DFT results

Compound, Space group, Case, Theory, Remark, Result
NbO4Ti, Cm, "neutral missing Nb atom (v_{Nb}) (site 2 of 3), 36-atom cell", DFT-LDA, -, density of states within about 0.4 eV of the Fermi level 0.334 states/eV per atom
(11-20) La2ScY surface, R3m, 3.5 Å film, BEEF-vdW, doubtful: it includes the strain energy of another functional's geometry, surface energy 1.04 J/m²